First-principles data

- a 6-atom Mo cluster on bare β-Si3N4(0001), lowest form found, unreacted with the surface: rev-vdW-DF2 (remark: the same calculation in r2SCAN+rVV10 missed its lab check; an atom lies within the surface; includes a change of depth between the clusters; a cluster reacted with the surface in this method; the surface is metastable, as it has a lower form; the flat form isn't level) dissociation energy into adsorbed 4-atom and 2-atom clusters -1.67 eV